DFT results

| compound | system | functional | remark | ΔH_r at 298 K [eV] |
|---|---|---|---|---|
| reaction Mo(CH2CHCH2)Cp(CO)2(g) + 14/3 O3(g) → Mo(s) + 6 CO2(g) + 4 CO(g) + 5 H2(g) | - | CCSD(T) with measured sublimation enthalpies | - | -34.77 |
| reaction Ru(C6H6)(chd)(g) + 1/3 O3(g) → Ru(s) + 2 C6H6(g) + H2O(g) | chd: 1,3-cyclohexadiene | ωB97M-V with measured sublimation enthalpies | this method missed its lab check | -4.55 |
| the reaction Rh(acac)(CO)2(g) + 19/2 O3(g) → Rh(s) + 3 CO2(g) + 4 CO(g) + 19/2 O2(g) + 7/2 H2O(g) | acac: acetylacetonate | ωB97M-V with measured sublimation enthalpies | this method missed its lab check | -36.73 |
| reaction Ir(CH2CHCH2)(CO)3(g) → Ir(s) + CH2CCH2(g) + 3 CO(g) + 1/2 H2(g) | - | CCSD(T) with measured sublimation enthalpies | - | 2.54 |
| reaction Ni(iPr-dad)2(g) + Si2H6(g) → NiSi2(s) + 4 CH3C(CH2)NH2(g) + 2 C2H4(g) + H2(g) | iPr-dad: 1,4-diisopropyl-1,4-diazabutadiene | ωB97M(2) with measured sublimation enthalpies and rev-vdW-DF2's formation energy of the solid | the same calculation in ωB97M-V missed its lab check | 0.17 |